First-principles data

Q: What does r2SCAN+rVV10 give for Sn2PbCl6 (P21/c) (remark: has imaginary modes)?
A: The most imaginary phonon frequency is -22 cm-1, the highest phonon frequency is 254 cm-1 and the highest longitudinal phonon frequency at gamma is 254 cm-1.

Q: What does r²SCAN give for Sn4Sr4O11 (Pm) (remark: has imaginary modes)?
A: The most imaginary phonon frequency is -53 cm-1, the highest phonon frequency is 750 cm-1 and the highest longitudinal phonon frequency at gamma is 747 cm-1.